First-principles data

optB88-vdW//rev-vdW-DF2 run on SiH₃SiH₂SiH₂ on NiSi(111) with mixed Ni/Si termination and a dmap precoverage of 1.9 per nm², 1.54 nm² cell, dmap: 1-dimethylamino-2-propoxide (remark: the same calculation in rev-vdW-DF2 missed its lab check on clean surfaces; the layer has a lower arrangement that the search missed) finished: E_f (vs. SiH₄(g), H₂(g)) = -1.24 eV
HISS run on Ga_As near the interface of Al₂O₃-capped, cation-terminated In₀.₅Ga₀.₅As(001), 5.0 Å into the In0.5Ga0.5As from interface 1, the upper cation-terminated (001) face of In0.5Ga0.5As against Al2O3, at a site bonded to 2 Ga + 2 In, Fermi level at the VBM of In0.5Ga0.5As, against α-Ga and grey As (remark: one site in one model; a hybrid's energy for a metal is a doubtful reference; not checked against measurements) finished: formation energy (q = 0) = 2.43 eV, formation energy (q = -1) = 2.94 eV, formation energy (q = -2) = 3.85 eV
HSE06 run on H interstitial near where SiO₂ meets the (11̄00) face of GaN, 1.9 Å into the amorphous SiO2 from interface 2, bonded to 1 O at charge +1, bonded to 1 Si at charge -1, Fermi level at the VBM of GaN, against H2 molecules (remark: one site in one model; its depth differs with its charge; not checked against measurements) finished: formation energy (q = -1) = 3.76 eV
DD-PBE0 run on molecular O₂ interstitial defect in amorphous GaZnO (Ga/Zn = 5/1), relative to O₂ gas with EF at the conduction band minimum, for a void-adjacent site whose q = 0 configuration is triplet O₂ with neither O metal-bound (remark: a learned potential made the glass; not checked against measurements, and a related check on crystals missed; without dispersion; one site in one model) finished: defect formation energy, q = 0 = 1.30 eV, defect formation energy, q = -1 = -0.12 eV, defect formation energy, q = -2 = -1.71 eV
HSE06 run on N on O's site near the interface of amorphous HfO2 on amorphous InGaZn4O7, 6.5 Å into the amorphous InGaZn4O7 from interface 2, at a site bonded to 1 Ga + 1 In + 2 Zn, Fermi level at the VBM of amorphous InGaZn4O7, against N2 molecules and O2 molecules (remark: one site in one model; not checked against measurements) finished: formation energy (q = 0) = 4.80 eV, formation energy (q = -1) = 6.22 eV
HSE06 (relaxed in HSE06) run on Cl on O's site in amorphous In-Ga-Zn oxide (In:Ga:Zn = 5:1:6), at an O site originally bonded to Zn at 1.94 Å, Zn at 1.97 Å, Zn at 2.03 Å, In at 2.10 Å, Fermi level at the conduction band minimum, against ½Cl2 and ½O2 (remark: a learned potential made the glass; not checked against measurements; one site in one model; includes a lasting rearrangement of the glass) finished: defect formation energy, q = +1 = 1.25 eV
HSE06 run on an O vacancy holding one H in amorphous In-Al-Zn oxide (In:Al:Zn = 3:1:2), mean over sites, Fermi level at the conduction band minimum, against ½O2 and ½H2 (remark: a learned potential made the glass; not checked against measurements; some of its traps are shallow in r2SCAN, and may ionise in a larger cell; at some sites another trap is over 1 eV lower) finished: defect formation energy, q = -1 = 4.42 eV
HSE06 run on interstitial O in amorphous In-Ga-Zn oxide (In:Ga:Zn = 2:3:1), at a site where it rests at charge 0 as a peroxide ion, with O bonded to Ga at 2.09 Å, In at 2.26 Å, In at 2.42 Å, and O bonded to In at 2.18 Å, In at 2.28 Å, Fermi level at the conduction band minimum, against ½O2 (remark: a learned potential made the glass; not checked against measurements, and a related check on crystals missed; a single hole may be bound too weakly; one site in one model; includes a lasting rearrangement of the glass; a lower form of another sort isn't counted) finished: defect formation energy, q = -1 = 0.18 eV